Simulation summary

| Crystal | Space group | Method | Remark | Result |
|---|---|---|---|---|
| Li2Pb2S3 | C2/c | r2SCAN+rVV10 | - | density 5.33 g/cm³; energy above competing phases 113 meV/atom; cohesive energy 3.59 eV/atom |
| KBaCrF6 | P63mc | r2SCAN+U | the magnetic order is undecided | magnetic moment 0.33 μB/atom |
| YNiBC | P4/nmm | PBE | - | density 5.82 g/cm³; energy above competing phases -25 meV/atom; cohesive energy 6.29 eV/atom; states at Fermi level 0.19 per eV per atom |
| AgSrBiTe3 | Cmcm | r2SCAN+rVV10 | - | shear modulus 17 GPa; Young's modulus 45 GPa |